Computed values

Ge<sub>4</sub>RuP<sub>4</sub> in P1, No. 1, [100] axis strained uniaxially by -2.25% | HSE06 | longest distance from P to its first shell of neighbours 2.383 Å | mean transverse strain 0.639 %
C<sub>12</sub>H<sub>28</sub>NiP<sub>2</sub>Se<sub>4</sub> in P2<sub>1</sub>/c, No. 14, under 6 GPa pressure | r2SCAN+rVV10 | longest distance from P to its first shell of neighbours 1.811 Å | change in volume -21.48 %
LiMoPO in Pmma, +1.2% biaxial strain in the (100) plane | r2SCAN | longest distance from P to its first shell of neighbours 2.625 Å | strain normal to the (100) plane -0.536 %
La2CuP2O in C2/m, -1% biaxial strain in the (001) plane | r2SCAN | longest distance from P to its first shell of neighbours 2.308 Å | strain normal to the (001) plane 0.782 %